Computed values

* ordered AlP0.2As0.8 (R3m): PET-MAD-S 1.6 (machine-learned potential) E_form -0.6 eV/atom
* Ir2RhCoAl4 (P4/mmm): r²SCAN (remark: doubtful: it includes the strain energy of another functional's geometry) E_form -1.0 eV/atom
* TiW2NbO8 (Cmm2): LAK (remark: doubtful: it includes the strain energy of another functional's geometry) E_form -2.6 eV/atom
* Ti3MoN2 (C222): PET-OMat-S (machine-learned potential) E_form -1.1 eV/atom
* Al3NPAs (P3m1): PET-OMAD-S (machine-learned potential) E_form -0.5 eV/atom
* Rb2Sn2O5 (P4/mmm): SevenNet-0 (machine-learned potential) E_form -1.5 eV/atom
* Cr6ZnGeC2 (P4/mmm): PBEsol E_form 0.0 eV/atom
* Fe2AlF9 (P-3m1): PBE+U E_form -3.1 eV/atom